C$_{13}$H$_{7}$F$_{4}$N (P2$_{1}$, #4) by HSE → computed least direct gap 3.57 eV, computed band gap with spin-orbit coupling 3.04 eV
Bi$_{6}$CdO$_{20}$P$_{4}$ (P$\bar{1}$, #2) by r²SCAN → computed least direct gap 4.20 eV, computed band gap with spin-orbit coupling 3.54 eV
Cu$_{2}$SO$_{4}$ (C2/c, #15) by HSE → computed least direct gap 3.30 eV, computed band gap with spin-orbit coupling 3.04 eV
SnP$_{2}$O$_{6}$ (Pbca, #61) by HSE → computed least direct gap 4.87 eV, computed band gap with spin-orbit coupling 4.85 eV, computed least direct gap with spin-orbit coupling 4.85 eV
Na2La2Ti3O10 (I4/mmm) by GW (G0W0 from r2SCAN) → computed least direct gap 4.31 eV, quasiparticle weight at valence top 0.75, quasiparticle weight at conduction bottom 0.76, computed band gap with spin-orbit coupling 4.12 eV, computed least direct gap with spin-orbit coupling 4.27 eV [measured: band gap 3.5 eV (powder)]
BaSr2S3 (P-3m1) by HSE → computed least direct gap 3.62 eV, computed band gap with spin-orbit coupling 3.20 eV
NbCdLaBaO$_{6}$ (P1, #1) by HSE → computed least direct gap 4.76 eV, computed band gap with spin-orbit coupling 4.66 eV
RbLaCo2Cl8 (R-3) by HSE → computed least direct gap 4.40 eV
Rb2MgCdF6 (Fm-3m) by r²SCAN → computed least direct gap 6.04 eV
Ca8AuP5 (I-4) by HSE → computed least direct gap 1.86 eV, computed band gap with spin-orbit coupling 1.42 eV, computed least direct gap with spin-orbit coupling 1.61 eV
AuAgK$_{2}$H$_{6}$ (I4/mmm, #139) by r²SCAN → computed least direct gap 1.76 eV, computed band gap with spin-orbit coupling 1.74 eV
AuRb$_{3}$H$_{4}$ (Pmmn, #59) by HSE → computed least direct gap 2.89 eV, computed band gap with spin-orbit coupling 2.80 eV, computed least direct gap with spin-orbit coupling 2.86 eV